DFT results

| Crystal | Space group | System | expt. | Method | Result |
|---|---|---|---|---|---|
| TaPt | P4/nmm, no. 129 | (100)-plane biaxial strain: -1.5% | - | PBEsol+SOC | density of electronic states g(E) within roughly 0.2 eV on either side of the Fermi level 0.486 states/eV per atom; average v$_F$ 5.342 10⁵ m/s |
| ScNiAl$_2$ | Cmcm, no. 63 | - | - | r2SCAN | density of electronic states g(E) within roughly 0.2 eV on either side of the Fermi level 0.387 states/eV per atom; G$_H$ 72.85 GPa; modulus of elasticity (Hill average) 180.0 GPa; Poisson's ratio (Voigt–Reuss–Hill average) 0.235; polycrystalline longitudinal elastic wave velocity v$_l$ 7.123 km/s; S-wave velocity of the polycrystalline material 4.191 km/s |
| ScHfIr$_2$ | Fm-3m, no. 225 | - | - | AM05 | density of electronic states g(E) within roughly 0.2 eV on either side of the Fermi level 0.770 states/eV per atom; average v$_F$ 5.019 10⁵ m/s |
| Ta | Im-3m | - | plasma energy 6.2 eV | LAK | density of electronic states g(E) within roughly 0.2 eV on either side of the Fermi level 1.267 states/eV per atom; average v$_F$ 5.820 10⁵ m/s; unscreened plasma energy averaged over polarisation directions 8.083 eV; bulk resistivity × MFP, directional mean 4.814 10⁻¹⁶ Ω m² |
| SrAlO3 | Pm-3m | +1.5% shear strain between [110] and [001] | - | PBEsol | density of electronic states g(E) within roughly 0.2 eV on either side of the Fermi level 0.765 states/eV per atom; E$_{strained}$ − E$_{unstrained}$ 0.475 meV atom⁻¹; shear stress τ 0.993 GPa |
| Hf$_4$PdAl | I422, no. 97 | - | - | rVV10 | density of electronic states g(E) within roughly 0.2 eV on either side of the Fermi level 1.065 states/eV per atom |
| TaCu$_3$ | Fm-3m, no. 225 | - | - | r²SCAN+rVV10 | density of electronic states g(E) within roughly 0.2 eV on either side of the Fermi level 0.341 states/eV per atom; average v$_F$ 4.826 10⁵ m/s |
| ordered Mg$_{0.5}$Zn$_{0.5}$Sr | Fm-3m, no. 225 | - | - | WC | density of electronic states g(E) within roughly 0.2 eV on either side of the Fermi level 0.650 states/eV per atom; average v$_F$ 4.924 10⁵ m/s |
| RuPt$_2$Cd | P4/mmm, no. 123 | - | - | PBEsol | density of electronic states g(E) within roughly 0.2 eV on either side of the Fermi level 0.919 states/eV per atom; average v$_F$ 3.408 10⁵ m/s; G$_H$ 86.80 GPa; modulus of elasticity (Hill average) 230.5 GPa; C11 387.8 GPa; C12 122.1 GPa |
| NbCo$_2$ | Immm, no. 71 | - | - | SOGGA | density of electronic states g(E) within roughly 0.2 eV on either side of the Fermi level 1.345 states/eV per atom; average v$_F$ 2.424 10⁵ m/s; near-E$_F$ spin polarization -40.73 %; maximum local spin moment 0.844 Bohr magnetons |
| TiIrAl | P-62m, no. 189 | - | - | HISS+SOC | density of electronic states g(E) within roughly 0.2 eV on either side of the Fermi level 0.031 states/eV per atom |
| HfSn$_2$Se$_6$ | R-3, no. 148 | uniaxial strain ∥ [11-20]: +2.4% | - | rVV10 | density of electronic states g(E) within roughly 0.2 eV on either side of the Fermi level 0.338 states/eV per atom; E$_{strained}$ − E$_{unstrained}$ 3.139 meV atom⁻¹; uniaxial stress σ (positive in tension) 1.481 GPa |
| Sn$_5$Te | C2/m, no. 12 | - | - | BLYP | density of electronic states g(E) within roughly 0.2 eV on either side of the Fermi level 0.504 states/eV per atom |
| InBiS$_2$ | P2/c, no. 13 | - | - | r2SCAN | density of electronic states g(E) within roughly 0.2 eV on either side of the Fermi level 0.123 states/eV per atom |
| La2Zn2I | P-6m2 | - | - | PBEsol | density of electronic states g(E) within roughly 0.2 eV on either side of the Fermi level 0.844 states/eV per atom; G$_H$ 31.29 GPa; modulus of elasticity (Hill average) 78.23 GPa; C11 98.82 GPa; C12 31.36 GPa; C13 35.83 GPa |
| Cu$_7$Al | Fm-3m, no. 225 | at the lattice parameters of Rh$_7$Al | - | HSE06 | density of electronic states g(E) within roughly 0.2 eV on either side of the Fermi level 0.174 states/eV per atom |